PET-OMat-S (machine-learned potential) gives Sc2MoZn5 (I4mm) (remark: without LO-TO splitting) a highest Γ-point phonon frequency of 263 cm-1. PBEsol gives PdSi (No. 129) a density of states within about 0.2 eV of the Fermi energy of 0.247 states/eV per atom, a mean Fermi speed of 7.002 10⁵ m/s, a G_Hill of 56.02 GPa, a polycrystalline Young's modulus (Hill) of 151.9 GPa, a c11 of 193.9 GPa and a c12 of 175.0 GPa. MACE-MPA-0 (machine-learned potential) gives cubic GaFeMn2 a lowest zone-center optical phonon frequency (negative if imaginary) of 179.3 cm-1. r²SCAN+D3(BJ) gives 2H-WSe2 (No. 194) ([11-20], [0001] shear strain component = +5.4%) an average nearest-neighbor distance of 2.527 Å, a shortest bond length from W to its first coordination sphere of 2.527 Å and a longest W bond length in the first coordination shell of 2.532 Å. r2SCAN predicts that AuCuBa2O4 (No. 123) ((100)-plane biaxial strain: -3%) has a cell volume per atom of 16 Å^3/atom. PBEsol+D3 predicts that GaSnSe3 (P-31m) has a density of states within about 0.2 eV of the Fermi energy of 0.085 states/eV per atom. PBEsol predicts that Mg3ZnY2Si4 (Fmmm) has a density of states within about 0.4 eV of the Fermi energy of 0.325 states/eV per atom, a G_Hill of 44.82 GPa, a polycrystalline Young's modulus (Hill) of 112.8 GPa, a Γ-point frequency of the computational cell's topmost phonon branch of 478.3 cm-1, a polycrystalline Poisson's ratio ν (Hill average) of 0.259 and an isotropic aggregate V_P of 6.063 km s⁻¹. PBEsol predicts that AlNi5 (No. 65) (-4.5% strain along [001], no Poisson relaxation) has a net magnetic moment μ of 0.2 μB per atom.